rev-vdW-DF2 gives monoclinic ordered W0.5Mo0.5S2 (No. 6) ((001) in-plane biaxial strain of +2.25%, no out-of-plane cell relaxation) a hole mass (harmonic mean over directions) of 0.669 m_e, an energy relative to the unstrained cell of 15.93 meV/atom and a mean in-plane stress, positive in tension of 6.011 GPa.
GGA-PBEsol gives cubic CGe3Si4 (No. 215) ((111) in-plane biaxial strain of +3%, no out-of-plane cell relaxation) (remark: doubtful) a density of states within about 0.2 eV of the Fermi level of 0.074 states/eV per atom.
PBE+U predicts that orthorhombic EuS4Sb2 (No. 62) has a volume of 24.7 Å³/atom.
GGA-PBE gives a nanosheet of ReS2Se2V (uniaxial strain ε_yy = +0.5%, y in-plane and ⊥ shortest lattice vector) (remark: doubtful) an electron affinity of 4.31 eV.